the near-interfacial B_Si defect with H incorporated in HfO2-on-Si(001) (0.0 Å into the amorphous HfO2 from interface 1, the upper (001) face of Si against HfO2) was studied in r2SCAN (remark: one site in one model; the passivant doesn't stay bonded at the defect; binding against interstitial H probably comes from the glass's unlike sites, not an attraction; not checked against measurements), where its energy required to move the bound H to an interstitial site 7.9 Å into the Si when the Fermi level lies at mid-gap of Si equals 2.03 eV.

the near-interfacial P_Si defect with H incorporated in HfSiO4-on-Si(001) (3.2 Å into the Si from interface 1, the upper (001) face of Si against HfSiO4) was studied in HSE06 (remark: one site in one model; not checked against measurements), where its binding energy Eb vs. H_i located 7.9 Å into the Si (EF at the Si CBM, positive = bound) equals 1.34 eV.